First-principles data

Task: estimate the DFT-PBEsol result for hexagonal ZnCaOS (P6_3mc).
Answer: lowest optical phonon at the zone centre (negative if imaginary) 68.62 cm⁻¹, mean electronic relative permittivity 4.939, long-wavelength refractive index (mean over directions) 2.222 and birefringence (extraordinary less ordinary index) -0.171

Task: estimate the DFT-PBEsol result for orthorhombic HfTe (Pnma).
Answer: lowest optical phonon at the zone centre (negative if imaginary) 72.83 cm⁻¹

Task: estimate the DFT-PBEsol result for Cu2IrAg (Pmmm).
Answer: lowest optical phonon at the zone centre (negative if imaginary) 88.59 cm⁻¹, electron-phonon coupling constant λ 0.463 and electrons' mean free path at 300 K 5.346 nm

Q: What does PET-OMAD-S+D3(BJ) (machine-learned potential) give for rhombohedral In5NP4 (R3m)?
A: The lowest optical phonon at the zone centre (negative if imaginary) is 35.25 cm⁻¹.

Q: What does DFT-PBEsol give for tetragonal HfCu2MgTe4 (I-42m) (-1% isotropic strain within the (001) plane)?
A: The lowest optical phonon at the zone centre (negative if imaginary) is 37.45 cm⁻¹.

Q: What does DFT-PBEsol give for tetragonal Ti3Pt3Ge2Pb (I-4m2)?
A: The lowest optical phonon at the zone centre (negative if imaginary) is 66.79 cm⁻¹.

Task: estimate the HSE06+D3 result for rhombohedral CNH6F (R3m) (+1.5% isotropic strain within the (0001) plane).
Answer: lowest optical phonon at the zone centre (negative if imaginary) 129.8 cm⁻¹

Task: estimate the PET-OMAD-S (machine-learned potential) result for AuInS2 (I-42d).
Answer: lowest optical phonon at the zone centre (negative if imaginary) -42.02 cm⁻¹

Task: estimate the DFT-PBEsol result for tetragonal Nb2TaHfGe2 (I4mm).
Answer: lowest optical phonon at the zone centre (negative if imaginary) 81.14 cm⁻¹

Task: estimate the DFT-PBEsol result for trigonal Ge2O (P-3m1) (remark: doubtful: it relaxed to a cell whose proportions differ from the given one's by over 8%).
Answer: lowest optical phonon at the zone centre (negative if imaginary) -238.3 cm⁻¹

Task: estimate the DFT-PBEsol result for tetragonal TiCu2Ag2Te4 (I-42m) (+0.75% isotropic strain within the (001) plane).
Answer: lowest optical phonon at the zone centre (negative if imaginary) 47.28 cm⁻¹

Q: What does DFT (r2SCAN) give for MoNi2 (Cmcm) (on the lattice of MoRh2)?
A: The lowest optical phonon at the zone centre (negative if imaginary) is 72.33 cm⁻¹.